{"compound": "Ti4CoIr3Sb4", "space_group": "P-43m", "method": "PBEsol", "energy of formation [eV per atom]": -0.78}
{"compound": "NbWMo2Se8", "space_group": "Pmm2, #25", "system": "+1.5% biaxial strain in the (010) plane", "method": "GFN1-xTB (tight binding)", "density of states within about 0.4 eV of the Fermi level [states/eV per atom]": 0.321, "energy relative to the unstrained cell [meV/atom]": 4.273, "mean in-plane stress, positive in tension [GPa]": 2.225}